Simulation summary

DFT (r2SCAN) gives hexagonal Fe₃Al₂Si [P6₃/mmc] a plasma frequency of 2.05 eV, a rms Fermi velocity of 2.37 ×10⁵ m/s, a resistivity times mean free path of 30.3 ×10⁻¹⁶ Ω m², a lowest plasma frequency of 2.01 eV, a highest plasma frequency of 2.11 eV and a resistivity times mean free path along best axis of 27.6 ×10⁻¹⁶ Ω m². DFT (r2SCAN) predicts that cubic Y₄PdZn [F4̄3m] has a nearest neighbours (Y–Pd) of 2.86 Å, a nearest neighbours (Zn–Zn) of 3.10 Å and a nearest neighbours (Y–Zn) of 3.20 Å. DFT (r2SCAN) gives tetragonal ScPd₂Sb [I4/mmm] a colour CIELAB (L*) of 79, a colour CIELAB (a*) of 0.00, a colour CIELAB (b*) of 5 and a colour CIELAB (C*) of 5. r2SCAN+rVV10 gives monoclinic K₂TiOSe₂ [C2/m] a formation energy of -1.9 eV per atom. DFT (r2SCAN) gives monoclinic Ba₃CuSb₂O₉ [C2/m] a sizes of spin moments (with spin-orbit coupling, Cu) of 0.68 μB. DFT (r2SCAN) gives tetragonal YAu₄ [I4/m] an electrons per atom (filled shells, Y 4d) of 2.3, a band centre from the Fermi level (filled shells, Y 4d) of -3.27 eV, an electrons per atom (filled shells, Au 5d) of 9.7 and a band centre from the Fermi level (filled shells, Au 5d) of -4.60 eV. DFT (r2SCAN) predicts that tetragonal SrMgPdSi₂ [I4̄m2] has an interband ε2 (3 eV) of 11 and an interband ε2 (5 eV) of 7.4. r2SCAN+rVV10 gives monoclinic RbKRu₂S₄ [C2] an electrons per atom (filled shells, Rb 4p) of 6.0, a band centre from the valence band top (filled shells, Rb 4p) of -11.37 eV, an electrons per atom (filled shells, K 3p) of 6.0, a band centre from the valence band top (filled shells, K 3p) of -14.49 eV, an electrons per atom (filled shells, Ru 4d) of 6.9 and a band centre from the valence band top (filled shells, Ru 4d) of -3.42 eV.